Simulation summary

| crystal | symmetry | system | functional | remark | result |
|---|---|---|---|---|---|
| W | #229 | W-site Ir impurity at the edge dislocation (b = 1/2⟨111⟩), Burgers vector b = 1/2⟨111⟩, ξ = ⟨112⟩, glide on (110), linear defect density of 1 per 7.7 Å | PBEsol | - | distance from Ir to its nearest atom (at the core) 2.5 Å; Löwdin charge of Ir (at the core) 0.30 e; distance of its best site from the core's centre 1.0 Å; excess Voronoi volume of its best site in the clean core -2.8 % |
| Ir interstitial in a-Si3N4 | - | defect charge +2, energetically preferred site of each cell, arithmetic mean over cells | r2SCAN | this method missed its lab check; a learned potential made the glass; the guest binds to a flaw of the glass in some cells | distance from Ir to its nearest atom 1.98 Å |
| Ir interstitial in hydrogenated amorphous silicon carbonitride (a-SiCN:H, 39 at.% H) | - | defect charge +3, energetically preferred site of each cell, arithmetic mean over cells | r2SCAN | this method missed its lab check; the glass is a bond-switching model | distance from Ir to its nearest atom 1.57 Å |
| Cu | #225 | Cu-site Ir impurity at the edge dislocation (b = 1/2⟨110⟩), Burgers vector b = 1/2⟨110⟩, ξ = ⟨112⟩, glide on (111), linear defect density of 1 per 8.7 Å | PBEsol | - | distance from Ir to its nearest atom (in the bulk) 2.55 Å; Löwdin charge of Ir (in the bulk) -0.47 e |
| an extra Ir atom in amorphous Al2O3 | - | charge 0, mean over cells' lowest sites | r2SCAN | this method missed its lab check; a learned potential made the glass | distance from Ir to its nearest atom 2.01 Å |
| an extra Ir atom in fluorosilicate glass (SiOF) with 7% F | - | charge +2, mean over cells' lowest sites | r2SCAN | this method missed its lab check; the glass is a bond-switching model | distance from Ir to its nearest atom 2.02 Å |
| interstitial Ir in a-SiN:H with 20 at.% H | - | defect charge +3, energetically preferred site of each cell, arithmetic mean over cells | r2SCAN | this method missed its lab check; the glass is a bond-switching model | distance from Ir to its nearest atom 1.59 Å |